First-principles data

Compound & System & Functional & Bond length Ir-H [Å] & Shortest bond length Ir-Ir [Å] & Longest bond length Ir-Ir [Å] \\
\hline
Ir(111)-(2×2) with 0.25 ML of O in fcc sites & surface Ir atom (bonded to H and 9 Ir; 1.2 Å below the adsorbate-free surface's top heavy atom; one of 3 alike) beside intact adsorbed Al(NMe2)3, θ = 0.98 nm⁻² & r2SCAN+rVV10 & 1.83 & 2.70 & 2.73 \\